First-principles data

| Formula | Space group | Functional | Anisotropy constant K [MJ/m³] | Magnetic anisotropy energy (MAE) [meV per magnetic atom] |
|---|---|---|---|---|
| Ba<sub>2</sub>Mn<sub>3</sub>Sb<sub>2</sub>O<sub>2</sub> | I4/mmm | r²SCAN+SOC | 0.53 | 0.22 |